Calculated properties

| Compound | System | Theory | Remark | Solution energy (relative to the free gas, negative if bound) [eV] |
|---|---|---|---|---|
| a-SiO₂ (normal density, bond-switching model) | one Xe atom, most stable location in one simulation box, center-to-nearest-atom distance in undisturbed glass: 2.8 Å, shortest contact: Xe···O 3.04 Å | PBE0-D3(BJ) on r2SCAN+rVV10 geometries | not checked against measurements; the glass is a bond-switching model | 0.02 |